Task: estimate the ωB97M-V//ωB97X-D3(BJ) result for the gas-phase dissociative electron attachment e⁻ + S(OtBu)2 → S(OtBu) + OtBu⁻ (remark: not checked against measurements).
Answer: thermochemical reaction threshold ΔE(0 K) 1.02 eV

Task: estimate the ωB97M-V//ωB97X-D3(BJ) result for the gas-phase ion-pair formation e⁻ + GaCl2(iPr-amd) → GaCl(iPr-amd)⁺ + Cl⁻ + e⁻ (iPr-amd: N,N'-diisopropylacetamidinato) (remark: not checked against measurements).
Answer: thermochemical reaction threshold ΔE(0 K) 6.83 eV

Q: What does ωB97M-V//ωB97X-D3(BJ) give for the gas-phase dissociative ionization e⁻ + Cu(nacnac)(C2H4) → Cu(nacnac) + C2H4⁺ + 2 e⁻ (nacnac: N,N'-dimethyl-2,4-pentanediiminato) (remark: not checked against measurements)?
A: The thermochemical reaction threshold ΔE(0 K) is 11.52 eV.

Q: What does PBE0-D3(BJ)//ωB97X-D3(BJ) give for the gas-phase ion-pair formation e⁻ + MnCp(CO)(PH3) → MnCp(CO)⁻ + PH3⁺ + e⁻ (remark: not checked against measurements; a ground state's spin is unsure)?
A: The thermochemical reaction threshold ΔE(0 K) is 9.72 eV.

Task: estimate the CCSD(T)//ωB97X-D3(BJ) result for the gas-phase dissociative electron attachment e⁻ + SnCl2(NMe2) → SnCl2 + NMe2⁻ (remark: not checked against measurements).
Answer: thermochemical reaction threshold ΔE(0 K) 0.54 eV

Q: What does ωB97M-V//ωB97X-D3(BJ) give for the gas-phase dissociative electron attachment e⁻ + PdF(hfac) → PdF + hfac⁻ (hfac: hexafluoroacetylacetonato) (remark: not checked against measurements)?
A: The thermochemical reaction threshold ΔE(0 K) is -1.37 eV.

Task: estimate the ωB97M-V//ωB97X-D3(BJ) result for the gas-phase dissociative electron attachment e⁻ + W(O)Et4 → W(O)Et3 + C2H5⁻ (remark: not checked against measurements).
Answer: thermochemical reaction threshold ΔE(0 K) 1.99 eV

Task: estimate the r2SCAN-D4//ωB97X-D3(BJ) result for the gas-phase dissociative ionization e⁻ + NiMe2(cod) → NiMe2 + cod⁺ + 2 e⁻ (cod: 1,5-cyclooctadiene) (remark: not checked against measurements; a ground state's spin is unsure).
Answer: thermochemical reaction threshold ΔE(0 K) 10.38 eV